Simulation summary

ordered Cd0.5Hg0.25Zn0.25S (space group Pmm2, orthorhombic), point defect Zn_Cd (q = 0), periodic cell with 32 atoms / r2SCAN / avg. 1NN radial relaxation around the defect (+ outward, − inward) -0.168 Å / greatest distance moved by any host atom 0.175 Å
IrRh4Al5 (space group P4/mmm, tetragonal), point defect V_Rh (q = 0) (site 1 of 2), periodic cell with 40 atoms / r2SCAN / avg. 1NN radial relaxation around the defect (+ outward, − inward) -0.074 Å / greatest distance moved by any host atom 0.077 Å
Mo3VS6Se2 (space group P3m1, trigonal), neutral vanadium antisite on the sulfur site (site 6 of 6), periodic cell with 36 atoms / rVV10 / avg. 1NN radial relaxation around the defect (+ outward, − inward) -0.118 Å / greatest distance moved by any host atom 0.203 Å
HgZnTe2 (space group Pna21), neutral Zn-on-Hg antisite, 32-atom cell / r2SCAN / avg. 1NN radial relaxation around the defect (+ outward, − inward) -0.153 Å / greatest distance moved by any host atom 0.160 Å
Sn5Si2Ge7 (space group R3m, rhombohedral), point defect V_Ge (q = 0) (site 4 of 7), periodic cell with 42 atoms / r2SCAN / avg. 1NN radial relaxation around the defect (+ outward, − inward) -0.471 Å / greatest distance moved by any host atom 0.922 Å
ordered Sn0.4Si0.6 (space group I-4m2, tetragonal), point defect V_Si (q = 0) (site 3 of 3), periodic cell with 30 atoms / r2SCAN / avg. 1NN radial relaxation around the defect (+ outward, − inward) -0.287 Å / greatest distance moved by any host atom 0.319 Å
MgBeSi2As4 (space group I-4, tetragonal), point defect V_Si (q = 0) (site 2 of 2), periodic cell with 64 atoms / r2SCAN / avg. 1NN radial relaxation around the defect (+ outward, − inward) 0.004 Å / greatest distance moved by any host atom 0.091 Å
Sc2CoNiGa10 (space group P4/mmm), neutral Sc vacancy, 28-atom cell / r2SCAN / avg. 1NN radial relaxation around the defect (+ outward, − inward) -0.065 Å / greatest distance moved by any host atom 0.128 Å
MgSnO2 (space group Fmm2, orthorhombic), point defect V_O (q = 0) (site 1 of 2), periodic cell with 36 atoms / HSE06 / avg. 1NN radial relaxation around the defect (+ outward, − inward) -0.017 Å / greatest distance moved by any host atom 0.154 Å
Pt5AuZn2 (space group Pbam, orthorhombic), point defect Zn_Pt (q = 0) (site 3 of 3), periodic cell with 32 atoms / r2SCAN / avg. 1NN radial relaxation around the defect (+ outward, − inward) -0.015 Å / greatest distance moved by any host atom 0.092 Å
SrAgBiSe3 (space group P21/m, monoclinic), point defect V_Bi (q = 0), periodic cell with 24 atoms / r2SCAN / avg. 1NN radial relaxation around the defect (+ outward, − inward) 0.026 Å / greatest distance moved by any host atom 0.300 Å
Ga2AlPAs2 (space group C2, monoclinic), point defect V_As (q = 0) (site 3 of 4), periodic cell with 48 atoms / r2SCAN / avg. 1NN radial relaxation around the defect (+ outward, − inward) -0.159 Å / greatest distance moved by any host atom 0.548 Å
PtSSe (space group P3m1), neutral S-on-Se antisite (site 2 of 4), 36-atom cell / r2SCAN+D3(BJ) / avg. 1NN radial relaxation around the defect (+ outward, − inward) -0.047 Å / greatest distance moved by any host atom 0.059 Å
ordered Ba0.875Ca0.125 (space group Fm-3m, cubic), point defect V_Ba (q = 0) (next to 10 Ba and 2 Ca), periodic cell with 32 atoms / r2SCAN / avg. 1NN radial relaxation around the defect (+ outward, − inward) -0.068 Å / greatest distance moved by any host atom 0.145 Å
In3Ga2N5 (space group R3m), neutral In vacancy (site 1 of 3), 30-atom cell / r2SCAN / avg. 1NN radial relaxation around the defect (+ outward, − inward) 0.115 Å / greatest distance moved by any host atom 0.203 Å
BaZnGa2Al (space group I-4m2), neutral Al-on-Zn antisite, 25-atom cell / r2SCAN / avg. 1NN radial relaxation around the defect (+ outward, − inward) 0.026 Å / greatest distance moved by any host atom 0.027 Å
ordered GaTe0.375Se0.625 (space group Cm, monoclinic), point defect V_Se (q = 0) (site 3 of 5), periodic cell with 32 atoms / r2SCAN+D3(BJ) / avg. 1NN radial relaxation around the defect (+ outward, − inward) -0.122 Å / greatest distance moved by any host atom 0.602 Å
K3TiNb2O9 (space group P-3m1), neutral K vacancy (site 2 of 2), 30-atom cell / r2SCAN / avg. 1NN radial relaxation around the defect (+ outward, − inward) 0.011 Å / greatest distance moved by any host atom 0.163 Å
BaO6Br2 (space group C2/c, monoclinic), point defect V_Br (q = 0), periodic cell with 36 atoms / HSE06 / avg. 1NN radial relaxation around the defect (+ outward, − inward) -0.570 Å / greatest distance moved by any host atom 1.600 Å
VIn2AlO6 (space group R3), neutral In vacancy (site 2 of 2), 40-atom cell / HSE06 / avg. 1NN radial relaxation around the defect (+ outward, − inward) 0.137 Å / greatest distance moved by any host atom 0.233 Å
Li2ThTl2S4 (space group C2/m), neutral Tl vacancy, 36-atom cell / r2SCAN / avg. 1NN radial relaxation around the defect (+ outward, − inward) 0.009 Å / greatest distance moved by any host atom 0.212 Å
Ti5V3C4 (space group Cm, monoclinic), point defect Vac_C (q = 0) (site 4 of 4), periodic cell with 36 atoms / r2SCAN / avg. 1NN radial relaxation around the defect (+ outward, − inward) -0.023 Å / greatest distance moved by any host atom 0.263 Å
SrYPt2Ga2 (space group C2/m, monoclinic), point defect V_Pt (q = 0), periodic cell with 24 atoms / r2SCAN / avg. 1NN radial relaxation around the defect (+ outward, − inward) 0.068 Å / greatest distance moved by any host atom 0.225 Å
YbNi4Au (space group F-43m, cubic), point defect V_Ni (q = 0), periodic cell with 24 atoms / PBEsol / avg. 1NN radial relaxation around the defect (+ outward, − inward) 0.015 Å / greatest distance moved by any host atom 0.066 Å